## AlBN2 [P3m1], (11-20) surface, 4.3 Å film
LDA results
conduction band minimum below the vacuum level: 3.4 eV

## monoclinic ordered Hf1.5Zr2.5CN3 [Pm]
WC results
remark: doubtful: it includes the strain energy of another functional's geometry
heat of formation: -1.7 eV atom⁻¹

## antifluorite K2O [Fm-3m], (110) surface, 9.0 Å film
r²SCAN+D3(BJ)-ATM results
ionization potential (IP): 2.5 eV

## tetragonal AgInSe2 (100) [P4/nmm], d_slab = 5.9 Å
r²SCAN results
electronic density of states near the Fermi level (within about 0.2 eV): 0.556 states/eV per atom

## tetragonal SrZrO3 [P4/mbm]
rigid-ion Morse (force field) results
isotropic shear modulus μ (Hill approximation): 98.90 GPa
modulus of elasticity (Hill average): 246.8 GPa
ν (Hill average): 0.248
speed of sound (longitudinal, polycrystalline): 7.436 km s⁻¹
polycrystalline transverse sound velocity: 4.306 km s⁻¹
θD from the mean sound velocity: 588.6 K
experiment: SrZrO3 (Pnma): Poisson's ratio = 0.25; SrZrO3 (perovskite, Pnma): Young's modulus = 169.5 GPa (ceramic, pressureless sintered, nanoindentation)

## zincblende Si0.5Ge0.5 (110) [F-43m], 3.9 Å thick hydrogen-passivated film
r²SCAN results
film thickness t between the outermost non-hydrogen atom centers: 1.919 Å
minimum pair distance r_min (H atoms omitted): 2.378 Å

## cubic CdO [Fm-3m]
PBE results
isotropic shear modulus μ (Hill approximation): 44.83 GPa
modulus of elasticity (Hill average): 120.3 GPa
c11: 183.6 GPa
c12: 97.85 GPa
c44: 46.21 GPa
ν (Hill average): 0.341

## FeSi-type RuSi [P213], neutral Ru vacancy, 32-atom cell, Si-rich
PBE results
remark: doubtful: it includes the strain energy of another functional's geometry
defect formation energy: 0.1 eV

## rutile SnO2 (100) [P42/mnm], d_slab = 9.7 Å
r²SCAN results
ionization potential (IP): 8.4 eV
experiment: SnO2 (P42/mnm): ionisation energy = 7.9 eV

## LiI [Fm-3m], (110) surface, 8.4 Å film
LAK results
calculated band gap: 4.3 eV
experiment: bulk LiI (NaCl structure, Fm-3m): band gap = 6.1 eV

## monoclinic Sc2GaAl3N6 [Cm]
PBEsol results
average ε∞: 5.809
long-wavelength index of refraction (isotropic average): 2.410

## tetragonal W2Mo (001) [I4/mmm], d_slab = 4.7 Å
BLYP results
electron work function: 3.3 eV

## zincblende CdTe (110), d_slab = 6.9 Å
PBE results
remark: doubtful: it includes the strain energy of another functional's geometry
surface energy per unit area: 0.3 J m-2

## trigonal Sn2GeSeTe2 [P3m1]
PBEsol results
heat of formation: -0.3 eV atom⁻¹

## monoclinic WAs2 (100) [C2/m], d_slab = 16.0 Å
PBE results
average nearest-neighbor distance: 2.573 Å
film thickness t from the outermost nuclear positions: 14.41 Å
minimum nearest-neighbour distance: 2.472 Å

## trigonal ordered CdS0.5Se0.5 (11-20) [P3m1], d_slab = 8.4 Å
PBEsol results
ionization potential (IP): 6.0 eV